DFT results

Calculations on Zr$_\text{i}$ in c-Si (net spin moment: 3 μB for charge +1, 2 μB for charge 0) with HISS (remark: the spin is unsure) yield a mass-weighted displacement ΔQ between the charge states (+1/0) of 0.80 amu^½ Å and a largest displacement of an atom between the charge states (+1/0) of 0.04 Å. With r2SCAN meta-GGA, we obtain for interstitial Ti in monoclinic HfO2 (space group P21/c) (net spin 0 μB at charge 0 and 1 μB at charge -1) (remark: the spin is unsure) a mass-weighted displacement ΔQ between the charge states (0/-1) of 5.09 amu^½ Å and a largest displacement of an atom between the charge states (0/-1) of 0.54 Å.